Calculated properties

At the DLPNO-CCSD(T)/CBS//B3LYP-D4 plus ωB97M-V/SMD solvation level, aqueous-phase Si–C scission by OH⁻ in the Si(OH)3-CH2SiH3 cluster model of SiC or SiCO (no further explicit waters, etchant at 1 mol/L, associative path) (remark: this method missed its lab check; with so few waters the separated reactants lie too high, so the etchant seems too reactive) shows a Gibbs energy barrier at 25 °C (largest rise from the reactants or any minimum reached first) of 85.1 kJ/mol and a log10 of the Eyring rate per bond in s⁻¹ (25 °C, 1 mol/L of etchant) of -2.1.
At the LC-ωPBE-D3(BJ)/SMD//B3LYP-D4 level, Si-O cleavage by aqueous HF/H3PO4 in a Si(OSiH3)F2-OSiH3 cluster representing SiO2 (reactants plus 3 explicit H2O, preformed etchant complex conc. 1 M, associative mechanism) (remark: this method missed its lab check) shows a Gibbs energy barrier at 25 °C (largest rise from the reactants or any minimum reached first) of 57.3 kJ/mol and a log10 of the Eyring rate per bond in s⁻¹ (25 °C, 1 mol/L of preassociated etchant) of 2.8.
At the LC-ωPBE-D3(BJ)/SMD//B3LYP-D4 level, the aqueous cleavage of the Ge-H bond of Ge(OH)3-H by F⁻ (3 further explicit waters, etchant at 1 mol/L, associative path) (remark: this method missed its lab check; ωB97M-V's barriers for Ge and SiGe are far above those from measured etch rates) shows a Gibbs energy barrier at 25 °C (largest rise from the reactants or any minimum reached first) of 156.6 kJ/mol and a log10 of the Eyring rate per bond in s⁻¹ (25 °C, 1 mol/L of etchant) of -14.6.
At the DLPNO-CCSD(T)/CBS//B3LYP-D4 plus ωB97M-V/SMD solvation level, acid hydrolysis of the Si–N bond in the silicon nitride cluster model SiH(OH)2-NHSiH3 by H3O⁺ in aqueous solution (3 extra explicit H2O, [etchant] = 1 M, associative pathway) (remark: this method missed its lab check; the vibrations don't confirm a saddle; ωB97M-V's Si-N barriers are far below those from measured etch rates) shows a Gibbs energy barrier at 25 °C (largest rise from the reactants or any minimum reached first) of 40.6 kJ/mol and a log10 of the Eyring rate per bond in s⁻¹ (25 °C, 1 mol/L of etchant) of 5.7.
At the DLPNO-CCSD(T)/CBS//B3LYP-D4 plus ωB97M-V/SMD solvation level, the oxidation of the silicon model compound SiH(SiH3)2–H at the Si–H bond with HO2⁻ in water (1 further explicit water, etchant at 1 mol/L, multistep oxidation) (remark: this method missed its lab check; with so few waters the separated reactants lie too high, so the etchant seems too reactive) shows a Gibbs energy barrier at 25 °C (largest rise from the reactants or any minimum reached first) of 58.7 kJ/mol and a log10 of the Eyring rate per bond in s⁻¹ (25 °C, 1 mol/L of etchant) of 2.5.
According to PBE0-D3(BJ)/SMD//B3LYP-D4, the aqueous cleavage of the Si-O bond of Si(CH3)3-OSi(OH)3 (a cluster model of a silylated oxide or low-k film) by H3PO4 (reactants plus 3 explicit H2O, etchant conc. 1 M, direct non-adduct route) (remark: this method missed its lab check) has a Gibbs energy barrier at 25 °C (largest rise from the reactants or any minimum reached first) of 107.2 kJ/mol and a log10 of the Eyring rate per bond in s⁻¹ (25 °C, 1 mol/L of etchant) of -6.0.
At the r²SCAN-D4/SMD//B3LYP-D4 level, H3PO4-mediated water attack that cleaves the Si–O bond of Si(CH3)(OH)2-OSi(OH)3 (a molecular model of a low-κ organosilicate) in aqueous solution (reactants plus 3 explicit H2O, etchant conc. 1 M, direct non-adduct route) (remark: this method missed its lab check) shows a Gibbs energy barrier at 25 °C (largest rise from the reactants or any minimum reached first) of 73.4 kJ/mol and a log10 of the Eyring rate per bond in s⁻¹ (25 °C, 1 mol/L of etchant) of -0.1.
At the DLPNO-CCSD(T)/CBS//B3LYP-D4 plus ωB97M-V/SMD solvation level, the solution-phase oxidation by HO2⁻ of the Ge–Si linkage in GeH2(SiH3)–SiH3 (a cluster mimicking SiGe, with water as solvent) (1 further explicit water, etchant at 1 mol/L, an alternative to the lowest path found, multistep oxidation) (remark: this method missed its lab check; rough, as a constrained structure stands in for a saddle; with so few waters the separated reactants lie too high, so the etchant seems too reactive; ωB97M-V's barriers for Ge and SiGe are far above those from measured etch rates) shows a Gibbs energy barrier at 25 °C (largest rise from the reactants or any minimum reached first) of 32.0 kJ/mol.
According to ωB97M-V/C-PCM//B3LYP-D4, the aqueous cleavage of the Si-C bond of Si(OH)3-CH2NH2 (a cluster model of a low-k film, as made or after a plasma) by HF2⁻ (3 extra explicit H2O, [etchant] = 1 M, associative pathway) (remark: this method missed its lab check; B3LYP-D4 and ωB97M-V disagree, so the saddle may be misplaced) has a Gibbs energy barrier at 25 °C (largest rise from the reactants or any minimum reached first) of 99.3 kJ/mol and a log10 of the Eyring rate per bond in s⁻¹ (25 °C, 1 mol/L of etchant) of -4.6.
At the ωB97M-V/C-PCM//B3LYP-D4 level, the aqueous cleavage of the Sn-O bond of Sn(CH3)(OH)2-OSn(OH)2CH3 (a cluster model of a tin-oxo resist) by oxalic acid (3 additional explicit H₂O, etchant at 1 mol L⁻¹, path starting with binding of the new group at the metal center) (remark: this method missed its lab check; the metal has fewer neighbors than in many solids, so may react far more easily than its film; the metal may hold too few waters; ωB97M-V's barriers on metals are below measured ones; forms with a further bridge, which can be much lower, were left out) shows a Gibbs energy barrier at 25 °C (largest rise from the reactants or any minimum reached first) of 34.9 kJ/mol and a log10 of the Eyring rate per bond in s⁻¹ (25 °C, 1 mol/L of etchant) of 6.7.
According to ωB97M-V/C-PCM//B3LYP-D4, the aqueous SiF3-OSi(OSiH3)3 + H3PO4 reaction (Si–O cleavage, SiO2 cluster model) (3 extra explicit H2O, [etchant] = 1 M, associative pathway) (remark: this method missed its lab check) has a Gibbs energy barrier at 25 °C (largest rise from the reactants or any minimum reached first) of 52.0 kJ/mol and a log10 of the Eyring rate per bond in s⁻¹ (25 °C, 1 mol/L of etchant) of 3.7.
At the PBE0-D3(BJ)/SMD//B3LYP-D4 level, the Si-Si cleavage reaction between F⁻(aq) and the Si(SiH3)2(OH)-SiH3 cluster model of silicon (1 further explicit water, etchant at 1 mol/L, associative path) (remark: this method missed its lab check; B3LYP-D4 and ωB97M-V disagree, so the saddle may be misplaced; with so few waters the separated reactants lie too high, so the etchant seems too reactive) shows a Gibbs energy barrier at 25 °C (largest rise from the reactants or any minimum reached first) of 42.2 kJ/mol and a log10 of the Eyring rate per bond in s⁻¹ (25 °C, 1 mol/L of etchant) of 5.4.
At the DLPNO-CCSD(T)/CBS//B3LYP-D4 plus ωB97M-V/SMD solvation level, the aqueous Si(OH)3-OSiH3 + HCl reaction (Si–O cleavage, SiO2 cluster model) (reactants plus 3 explicit H2O, preformed etchant complex conc. 1 M, associative mechanism) (remark: this method missed its lab check) shows a Gibbs energy barrier at 25 °C (largest rise from the reactants or any minimum reached first) of 86.9 kJ/mol and a log10 of the Eyring rate per bond in s⁻¹ (25 °C, 1 mol/L of preassociated etchant) of -2.4.
According to ωB97M-V/SMD//B3LYP-D4, the aqueous oxidation of the Si-H bond of Si(OSiH3)3-H (a cluster model of silicon's native oxide) by peracetic acid with HF (3 further explicit waters, etchant at 1 mol/L, its parts already together, multistep oxidation) (remark: this method missed its lab check) has a Gibbs energy barrier at 25 °C (largest rise from the reactants or any minimum reached first) of 114.9 kJ/mol and a log10 of the Eyring rate per bond in s⁻¹ (25 °C, 1 mol/L of preassociated etchant) of -7.3.
According to r²SCAN-D4/SMD//B3LYP-D4, the aqueous cleavage of the B-O bond of [B(OH)2(OOH)-OH]⁻ by H2O2 (keeping its O-O bond) (3 further explicit waters, etchant at 1 mol/L, an alternative to the lowest path found, dissociative path) (remark: this method missed its lab check) has a Gibbs energy barrier at 25 °C (largest rise from the reactants or any minimum reached first) of 51.3 kJ/mol.
At the LC-ωPBE-D3(BJ)/SMD//B3LYP-D4 level, Ga-N cleavage by OH⁻(aq) in a model of GaN in alkali (cluster: [Ga(OH)3-NH2]⁻) (3 extra explicit H2O, [etchant] = 1 M, hydrolysis pathway) (remark: this method missed its lab check; continuum solvation is poor at so high a charge; the metal has fewer neighbors than in many solids, so may react far more easily than its film; the metal may hold too few waters; ωB97M-V's barriers on metals are below measured ones) shows a Gibbs energy barrier at 25 °C (largest rise from the reactants or any minimum reached first) of 23.3 kJ/mol and a log10 of the Eyring rate per bond in s⁻¹ (25 °C, 1 mol/L of etchant) of 8.7.
At the r²SCAN-D4/SMD//B3LYP-D4 level, the aqueous cleavage of the Ge-Ge bond of Ge(GeH3)(OH)2-GeH3 (a cluster model of germanium) by HF with HCl (associative alternative to the most favorable pathway found, 1 M etchant as a preformed complex, 3 added explicit waters) (remark: this method missed its lab check; ωB97M-V's barriers for Ge and SiGe are far above those from measured etch rates) shows a Gibbs energy barrier at 25 °C (largest rise from the reactants or any minimum reached first) of 136.5 kJ/mol.
At the PBE0-D3(BJ)/SMD//B3LYP-D4 level, the aqueous cleavage of the Si-N bond of Si(NHSiH3)2(OH)-NHSiH3 (a cluster model of silicon nitride) by OH⁻ with N(CH3)4⁺ (3 further explicit waters, etchant at 1 mol/L, its parts already together, associative path) (remark: this method missed its lab check; ωB97M-V's Si-N barriers are far below those from measured etch rates) shows a Gibbs energy barrier at 25 °C (largest rise from the reactants or any minimum reached first) of 63.2 kJ/mol and a log10 of the Eyring rate per bond in s⁻¹ (25 °C, 1 mol/L of preassociated etchant) of 1.7.
According to r²SCAN-D4/SMD//B3LYP-D4, the aqueous oxidation of the Si-Si bond of Si(OH)2-Si on an edge of a ten-atom cage cut from silicon and capped with H, as on a (100) face (a cluster model of silicon) by H2O2 (3 further explicit waters, etchant at 1 mol/L, an alternative to the lowest path found, multistep oxidation) (remark: this method missed its lab check) has a Gibbs energy barrier at 25 °C (largest rise from the reactants or any minimum reached first) of 57.1 kJ/mol.
According to ωB97M-V/SMD//B3LYP-D4, the rupture of the Si–N linkage of Si(NH2)3–NH2 (a molecular model of silicon nitride) by H3PO4 and H3O⁺ acting together in water (reactants plus 3 explicit H2O, preformed etchant complex conc. 1 M, associative mechanism) (remark: this method missed its lab check; probably overstates the barrier, as another protonated group would leave first; ωB97M-V's Si-N barriers are far below those from measured etch rates) has a Gibbs energy barrier at 25 °C (largest rise from the reactants or any minimum reached first, even off the path) of 82.3 kJ/mol and a log10 of the Eyring rate per bond in s⁻¹ (25 °C, 1 mol/L of preassociated etchant) of -1.6.
At the r²SCAN-D4/SMD//B3LYP-D4 level, the aqueous-phase hydrolysis of the B-N linkage by H3O⁺ in the B(OH)2-NHSiH3 cluster representing SiBN (1 M etchant, 3 more waters treated explicitly, associative channel, distinct from the lowest-lying path found) (remark: this method missed its lab check) shows a Gibbs energy barrier at 25 °C (largest rise from the reactants or any minimum reached first) of 51.2 kJ/mol.
According to PBE0-D3(BJ)/SMD//B3LYP-D4, the aqueous cleavage of the Si-C bond of Si(OH)3-CH(SiH3)2 (a cluster model of SiC or SiCO) by water (3 further explicit waters, in pure water, an alternative to the lowest path found, direct path with no adduct) (remark: this method missed its lab check) has a Gibbs energy barrier at 25 °C (largest rise from the reactants or any minimum reached first) of 146.3 kJ/mol.
According to LC-ωPBE-D3(BJ)/SMD//B3LYP-D4, the Si-Si bond-breaking attack of OH⁻(aq) on the SiH2(OH)-SiF3 cluster model of silicon (3 extra explicit H2O, [etchant] = 1 M, associative pathway) (remark: this method missed its lab check) has a Gibbs energy barrier at 25 °C (largest rise from the reactants or any minimum reached first) of 48.7 kJ/mol and a log10 of the Eyring rate per bond in s⁻¹ (25 °C, 1 mol/L of etchant) of 4.3.
According to ωB97M-V/C-PCM//B3LYP-D4, Sn-O bond breaking (Sn-oxo resist model cluster: Sn(CH3)(OH)2-OSn(OH)2CH3, reagent: H3PO4, solvent: water) (3 additional explicit H₂O, etchant at 1 mol L⁻¹, path starting with binding of the new group at the metal center) (remark: this method missed its lab check; the metal has fewer neighbors than in many solids, so may react far more easily than its film; the metal may hold too few waters; ωB97M-V's barriers on metals are below measured ones; forms with a further bridge, which can be much lower, were left out) has a Gibbs energy barrier at 25 °C (largest rise from the reactants or any minimum reached first, even off the path) of 22.4 kJ/mol and a log10 of the Eyring rate per bond in s⁻¹ (25 °C, 1 mol/L of etchant) of 8.9.